Task: estimate the DFT-PBEsol result for orthorhombic Fe2Pd3Pt3 (space group Fmmm) (remark: not the ground state).
Answer: mean interatomic distance between platinum and its 12 nearest neighbouring atoms 2.715 Å

Task: estimate the DFT-HSE06 result for the (110) facet of tetragonal Hf5Zn3 (space group P4/mmm) (film 11.3 angstroms in thickness).
Answer: work function 4.3 eV

Task: estimate the DFT-r2SCAN result for the (11-20) facet of rhombohedral V3Ru4Zn (space group R-3m) (film 4.2 angstroms in thickness).
Answer: average distance from each atom to its closest neighbor 2.410 Å, film thickness t from the outermost nuclear positions 2.704 Å and minimum interatomic distance 2.317 Å

Q: What does DFT-PBEsol give for Al2SnTe (space group I-42d)?
A: The calculated max. energy gap near E_F is 1.058 eV and the calculated ε(lowest unoccupied) − ε(highest occupied) is 1.058 eV.

Task: estimate the DFT-HSE06 result for a V(F)^0 center (next to 1 Al) in triclinic H2PbAlO2F3 (space group P-1) (pure-element reservoirs, 36-atom supercell).
Answer: ΔE_f 6.0 eV

Q: What does DFT-HSE06 give for a Se(P) center (site 2 of 2) in trigonal Al2NP (space group P3m1) (1/8 substitution) (remark: doubtful: it includes the strain energy of another functional's geometry)?
A: The substitution energy E_sub is 0.4 eV.

Task: estimate the optB86b-vdW result for cubic YSc7N8 (space group Fm-3m) (remark: doubtful: the k-points may have missed a band edge, or a crossing of bands).
Answer: calculated ε(lowest unoccupied) − ε(highest occupied) 0.016 eV

Task: estimate the DFT-r2SCAN result for a Sb(Ge) center (next to 3 In) in monoclinic Ba3In2Ge4 (space group C2/m) (1/12 substitution).
Answer: substitution energy E_sub -0.4 eV

Q: What does DFT-PBEsol give for tetragonal HfZr3NbN5 (space group I4mm)?
A: The formation enthalpy is -1.8 eV atom⁻¹.

Q: What does HSE06+D3(BJ) give for monoclinic In2TeSe (space group P2/m) (remark: doubtful: it includes the strain energy of another functional's geometry)?
A: The alloy formation enthalpy from the R-3m parent compounds InTe and InSe is 9.7 meV atom⁻¹.

Q: What does DFT-r2SCAN give for the (110) facet of cubic HoOH (space group F-43m) (film 5.5 angstroms in thickness)?
A: The IP is 4.5 eV.

Q: What does r²SCAN+rVV10 give for In substituting for Pb in Rb2PbO3 (space group Pnma) (1 in 4)?
A: The total magnetization of the cell is 0.998 μ_B and the maximum atom-resolved spin moment is 0.806 μ_B.